With r2SCAN + spin-orbit coupling, we obtain for InSnS2Br in P21/m a spin-splitting energy ΔE (VB) of 0.00 meV, a valence-band spin-splitting coefficient α of 0.00 eV Å, an energy separation of the spin-split conduction bands of 0.00 meV and a conduction-band spin-splitting constant α of 0.00 eV Å. Calculations on K3TaCl2F6 in P-3m1 with r2SCAN + spin-orbit coupling yield a spin-splitting energy ΔE (VB) of 0.00 meV, a valence-band spin-splitting coefficient α of 0.00 eV Å, a spin-orbit split-off energy of the conduction band of 0.47 eV, an energy separation of the spin-split conduction bands of 0.00 meV and a conduction-band spin-splitting constant α of 0.00 eV Å. With r2SCAN + spin-orbit coupling, we obtain for MgSbF5 in No. 14 a spin-splitting energy ΔE (VB) of 0.00 meV, a valence-band spin-splitting coefficient α of 0.00 eV Å, an energy separation of the spin-split conduction bands of 0.00 meV and a conduction-band spin-splitting constant α of 0.00 eV Å. Calculations on RbGe3TaO9 in No. 188 with r2SCAN + spin-orbit coupling yield a spin-splitting energy ΔE (VB) of 0.00 meV and an energy separation of the spin-split conduction bands of 0.00 meV. Calculations on C32H28N2O6S2 in P-1 with r2SCAN + spin-orbit coupling yield a spin-splitting energy ΔE (VB) of 0.00 meV, a valence-band spin-splitting coefficient α of 0.00 eV Å, an energy separation of the spin-split conduction bands of 0.00 meV and a conduction-band spin-splitting constant α of 0.00 eV Å. Calculations on AgTiPS5 in P-1 with r2SCAN + spin-orbit coupling yield a spin-splitting energy ΔE (VB) of 0.00 meV, a valence-band spin-splitting coefficient α of 0.00 eV Å, an energy separation of the spin-split conduction bands of 0.00 meV and a conduction-band spin-splitting constant α of 0.00 eV Å. Calculations on KTl2InF6 in No. 87 with r2SCAN + spin-orbit coupling yield a spin-splitting energy ΔE (VB) of 0.00 meV, a valence-band spin-splitting coefficient α of 0.00 eV Å, an energy separation of the spin-split conduction bands of 0.00 meV and a conduction-band spin-splitting constant α of 0.00 eV Å. Calculations on Rb2K2HgSb2 in No. 166 with r2SCAN + spin-orbit coupling yield a spin-splitting energy ΔE (VB) of 0.00 meV, a valence-band spin-splitting coefficient α of 0.00 eV Å, an energy separation of the spin-split conduction bands of 0.00 meV and a conduction-band spin-splitting constant α of 0.00 eV Å.